DFT results

HSE06 at r²SCAN's lattice predicts that a pair made of S incorporated on the N sublattice and C incorporated on the N sublattice (S_{N}–C_{N}) in c-boron nitride (charge +1, Cs symmetry) has an average distance between the defect C and its 3 neighbouring B atoms in a supercell of 96 lattice sites sampled at a single k-point of 1.573 angstrom.

PBEsol gives (La, Nb)-codoped t-ZrO2 (P42/nmc) with dopants on 6.25% and 6.25% of cation sites, respectively (clamped to the polar phase's (001) plane at 0% biaxial strain, in its own lowest orientation, one quasi-random Zr28La2Nb2O64 cell) (remark: the same calculation in r2SCAN+rVV10 missed its lab check) a mean static dielectric constant at fixed strain of 53.5, an out-of-plane static permittivity at fixed strain, fourfold axis in plane of 65.6, a lowest principal static dielectric constant at constant strain of 21.7, a middle eigenvalue of the static dielectric tensor at fixed strain of 65.5 and a largest principal static dielectric constant at fixed strain of 73.3.

r²SCAN+rVV10 predicts that the reaction Si(OH)(OtBu)3 → C12H27O4Si* + H* (by O-H scission; Si(OH)(OtBu)3 = tris(tert-butoxy)(hydroxy)silane) on bare Ru(0001) (1.01 nm² cell) (remark: not checked against measurements) has a ΔE_rxn (separated reactants → adsorbed products, surface annealed) of -2.84 eV.

r2SCAN gives wurtzite-structure Al0.67Sc0.33N containing 4.17 at.% calcium and 4.17 at.% silicon relative to total cations (stress-free, one quasi-random Al28Sc16Si2Ca2N48 cell, single domain) (remark: not checked against measurements) an e33 piezoelectric coefficient of 2.29 C m⁻², an e31 piezoelectric coefficient of -0.63 C m⁻², an e15 piezoelectric coefficient of -0.27 C m⁻² and an effective piezoelectric stress coefficient e31,f of a clamped film of -2.03 C m⁻².

DD-PBE0 on HSE06 geometries predicts that a pair made of a vacancy on the Zn sublattice and antisite Ga on the Zn sublattice (V_{Zn}–Ga_{Zn}) in IGZO (space group #10) (Ga and Zn ordered in rows, charge 0, spin 1/2, about Cs symmetry, nucleus: In with 6 O at 2.14 to 2.22 Å, 3.98 Å from the atom with the most spin) (remark: this charge is never the stable one; the isotropic part lacks core polarization) has an A_iso(¹¹⁵In) of -13.1 MHz and an anisotropic ¹¹⁵In hyperfine interaction constant b (A∥ = a + 2b) of -0.25 MHz.

PBE0-D3(BJ)//ωB97X-D3(BJ) predicts that the gas-phase dissociative ionization e⁻ + GaMe2(iPr) → GaMe2⁺ + iPr + 2 e⁻ (remark: not checked against measurements) has a thermochemical threshold E_th(0 K) of 8.58 eV.

PBE0-D3(BJ)//ωB97X-D3(BJ) predicts that the H-loss channel forming SbH(SH)⁻ in DEA to gaseous SbH2(SH) (remark: not checked against measurements) has a thermochemical threshold E_th(0 K) of 1.12 eV.

transition-state theory on CCSD(T)//PBE0-D3(BJ) predicts that the gas-phase reaction Sn(NEtMe)2 → Sn(NHMe)(NEtMe) + C2H4 (remark: not checked against measurements) has a log10(k∞/s⁻¹) at 200 °C of -15.8, a log10(k∞/s⁻¹) at 300 °C of -10.6 and a log10(k∞/s⁻¹) at 400 °C of -7.0.

ωB97M-V//ωB97X-D3(BJ) gives gas-phase cleavage of the parent ion SiHFClBr⁺ into the fragment ion SiFClBr⁺ and atomic H (remark: not checked against measurements) an energy of dissociation at 0 K of 0.98 eV.

CCSD(T)//ωB97X-D3(BJ) gives GaCl2(C2H4)⁺ formation from gas-phase GaCl3(C2H4) (e⁻ + GaCl3(C2H4) → GaCl2(C2H4)⁺ + Cl + 2e⁻) (remark: not checked against measurements) a thermochemical threshold E_th(0 K) of 11.26 eV.

LDA predicts that Hf0.5Zr0.5O2:Sc (Pca2₁, 6.25% cation-site substitution, 1.56% of O sites vacant for charge balance) ((001) film at +1% biaxial strain, one quasi-random Hf15Zr15Sc2O63 cell, uniform polarization reversal through the tetragonal structure) (remark: the same calculation in r2SCAN+rVV10 missed its lab check; real films switch at far lower fields) has a theoretical intrinsic coercivity from the steepest slope of the polarization-reversal path, forward of 11.3 MV/cm and a theoretical intrinsic coercivity from the steepest slope of the polarization-reversal path, backward of 10.8 MV/cm.

HSE06+rVV10 on r²SCAN+rVV10 geometries predicts that one Cu atom on substrate-free monolayer 1H-MoSe2 with one vacant Mo site (remark: not checked against measurements; leaving the opening costs more; this method shows no barrier at that structure) has a penetration barrier through the sheet from the landing site of -0.03 eV.

r2SCAN gives S substituting for Al at the coincidence interface of IrAl(110) with Ta-terminated WC-type TaN(0001) (one solute atom per 1.14 nm², matched at 9:16 surface cells, rotated by 5.9°, TaN strained by -0.4% and -4.2%) (remark: not checked against measurements; an idealized interface, with no sites tried inside the TaN; the host has moments that may be an artifact; the conductor would break within itself first) a bulk-to-surface segregation energy (substitutional in IrAl to the TaN fracture face, negative when the surface is preferred) of -5.24 eV.

r²SCAN with HSE06 band edges predicts that W incorporated on the Ti sublattice (W_{Ti}) in tetragonal lead titanate (in the growth that favours it most, with chemical potentials relative to the elements of -1.73 eV for W and -4.66 eV for Ti) (remark: not checked against measurements) has an energy of formation for net charge +2 with the electron chemical potential at the VBM of -3.31 eV and a ΔH_f (E_F = E_VBM + E_g/2) of -0.25 eV.

r2SCAN gives a pair made of C incorporated on the Si sublattice and C incorporated on the Si sublattice (C_{Si}–C_{Si}) in β-silicon nitride (charge -4, C1 but nearly Cs symmetry, local vibrational mode: the 4th highest of 5 found about its light atoms, mostly of atoms other than the defect's C and C, in a phonon gap) (remark: the structure may be metastable in r2SCAN; further local modes may be missing) a normalized kinetic energy distribution (KED) weight of the Si atom contributing most to the mode out of 3 nearby of 0.25, a mode kinetic energy fraction on N at 1.19 Å from the defect's C of 0.23, a fraction of the mode's kinetic energy on an N atom 1.43 Å from the defect's C (larger fraction of 2 such atoms) of 0.07, a mode kinetic energy fraction on N at 1.43 Å from the defect C atom (lower value of 2 such neighbors) of 0.07, a proportion of the vibrational mode's kinetic energy localised on the defect carbon lying closest to carbon of 0.07 and an E_kin(atom)/E_kin(mode) for the defect C nearest to N of 0.02.

LAK on r²SCAN geometries predicts that an O atom (bonded to 3 In at 1.99 to 2.11 Å) in a-In-Zn-O (cation ratio In:Zn = 5:1) (defect-free, quenched sample 2) (remark: such values missed their lab check; a learned potential made the glass) has a ¹⁷O C_Q of 4.29 MHz.

HSE06 (partly with r²SCAN force constants) + T-matrix and Boltzmann transport gives W incorporated on the Si sublattice (W_{Si}) in 4H-silicon carbide (space group #186) (4H polytype, quasi-cubic (k) Si site, neutral, 2 unpaired electrons, 1e20 defects/cm³, 300 K, relaxation-time approximation) (remark: the same calculation in r2SCAN missed its lab check; leaves out scattering by the defect's spin or reorientation; from a small supercell, whose images affect the defect strongly) a cut-off frequency below which phonon modes account for 50% of the lattice heat conduction of 6.3 THz and a phonon mean-free-path threshold below which 50% of heat conduction occurs of 87 nm.

PBE0-D3(BJ)//ωB97X-D3(BJ) gives the gas-phase dissociation SiMe2(OEt)2 → SiMe(OEt)2 + CH3 (remark: not checked against measurements) a bond dissociation energy (BDE) at 0 K of 3.90 eV.

transition-state theory on optB88-vdW//r²SCAN+rVV10 gives H2 adsorbed on amorphous SiO2 with 4.1 OH per nm², carrying the product of O-H* + Ru(tmm)(CO)3 → O-Ru(CO)3(tmm·H)* (1.45 nm² cell, gas at 10 Pa) (remark: not checked against measurements; one patch of a glass that a learned potential made; the slab has a lower form) a log10 of the equilibrium fractional coverage of the molecular (non-dissociated) precursor state at 250 °C, ignoring its reactions of -7.8.

r²SCAN+rVV10 gives wurtzite Al0.83Sc0.17N containing 2.08 at.% lanthanum relative to total cations (stress-free, one quasi-random Al39Sc8LaN48 cell) an effective coordination number around N of 3.8 and a mean interatomic distance from N to its bonded neighbors of 1.921 angstrom.

r2SCAN gives GaN (space group P63mc) (wurtzite structure, under a constant hydrostatic pressure of 4 GPa, in tension along [2-1-10], other stresses relaxed, stress and strain counted from the hydrostatic state) a Cauchy stress at 26.2% tensile strain of 38.6 GPa.

HSE06 (partly with r²SCAN force constants) + T-matrix and Boltzmann transport predicts that Bi incorporated on the Zn sublattice (Bi_{Zn}) in zinc oxide (charge +1, no free-carrier scattering, 1e20 defects/cm³, averaged over directions) (remark: the same calculation in r2SCAN missed its lab check on dopants that give free carriers; the defect's scattering is probably a little low) has a LTC at 300 K with the defect modelled solely by changes in interatomic force constants of 28.4 W m⁻¹ K⁻¹.

r²SCAN+rVV10 predicts that the reaction Mo(CO)5* + H2 → Mo(CO)4(H2)* + CO on amorphous WO3 with 4.1 OH per nm² (a model of tungsten's native oxide), carrying the product of Mo(CO)6 → Mo(CO)5* + CO (1.46 nm² cell) (remark: one patch of a glass that a learned potential made; the precursor's own reaction is doubtful; the reference surface relaxed to a lower form) has a Mo-H distance of the bond formed in the reaction, in the product geometry of 2.01 angstrom.

r²SCAN+rVV10 predicts that wurtzite Ga0.75Sc0.25N containing 50 at.% aluminum relative to total cations (stress-free, one quasi-random Al24Sc12Ga12N48 cell) has a mean Z*_⊥(N), perpendicular to c of -2.72 e and a mean Born dynamical charge of N along [0001] or [001] (c axis) of -2.88 e.

r²SCAN+rVV10 predicts that a free-standing (101) film of 5 cation layers cut from tetragonal (P42/nmc) HfO2 (indexed on a 3.6 × 3.6 × 5.2 Å cell, with 3 HCl taken up on each face per 45 Å² cell) (remark: not checked against measurements; it may have no barrier to the lower form; only metastable) has a bond length averaged over cation layer 1 as counted from each of the two surfaces of 2.147 angstrom, a bond length averaged over cation layer 2 as counted from each of the two surfaces of 2.124 angstrom and a bond length averaged over cation layer 3 as counted from each of the two surfaces of 2.136 angstrom.

RPBE//rev-vdW-DF2 predicts that the dissociation of adsorbed NH into adsorbed H and N on the Hf/N-terminated HfN(100) surface (remark: not checked against measurements; the program warned about an electronic state) has a reaction energy with each species adsorbed separately of 1.05 eV.

r2SCAN gives an In atom (bonded to 6 O; 2.74 Å from the defect) at interstitial H (charge -1; as a hydroxyl; nearest metals Zn at 2.3 Å, Zn at 2.6 Å, Zn at 2.6 Å, In at 2.7 Å and Ga at 3.0 Å) in amorphous In-Ga-Zn oxide (In:Ga:Zn = 5:1:3) (remark: not checked against measurements; a learned potential made the glass; it may ionize in a larger cell; metals trap two of the electrons, and in HSE06 such forms are almost never as stable as charge +1; without the cell's charged background, about 0.2 eV higher per unit of positive charge; with the core hole its sign may differ) an initial-state In 1s core-level shift (CLS) from the mean In binding energy in the defect-free film of 0.13 eV and an In 1s binding energy shift without final-state effects, relative to the same atom in the absence of the defect of 0.03 eV.

HSE06 gives 2V_Se (adjacent, on opposite sides of the layer) in free-standing monolayer 1T-PtSe2 (remark: depends on the cell's size; not checked against measurements) a binding energy E_b for neutral pair from neutral constituents (positive = bound) of -0.43 eV.

B2GP-PLYP-D3(BJ)//ωB97X-D3(BJ) gives gaseous Ru(OAc)⁺ (triplet, cation of: (acetato)ruthenium) (remark: the singlet is spin-contaminated, so the true gap is probably about twice this) an E(singlet) − E(triplet) of 0.43 eV.

harmonic transition-state theory on RPBE//rev-vdW-DF2 gives the elementary step CH2NH2* + * → CHNH2* + H* on NbSi2(10-12) with Si termination (remark: the surface itself rearranges) a log10 k_fwd (s⁻¹) at 200 °C of 1.3, a log10 k_fwd (s⁻¹) at 300 °C of 3.3, a log10 k_fwd (s⁻¹) at 400 °C of 4.8 and a base-10 logarithm of the per-site reverse rate constant in s⁻¹ at 300 °C and unit coverages of 5.7.

DLPNO-CCSD(T)/CBS//B3LYP-D4 plus ωB97M-V/SMD solvation gives the solution-phase reaction Sn(OH)3(OIn(OH)2(H2O)) + H3PO4 = Sn(OH)3(OP(O)(OH)2) + In(OH)3(H2O) (as written, in water) (undissociated molecules at 1 mol/L in pure water, no explicit solvent) (remark: checked against only a few measurements) a ΔG_rxn at 25 °C of -2.0 kJ/mol.

ωB97M-V//ωB97X-D3(BJ) gives the reaction ZnCl(OH)⁺(g) → Zn(OH)(g) + Cl⁺(g) (remark: not checked against measurements) an energy of dissociation at 0 K of 6.39 eV.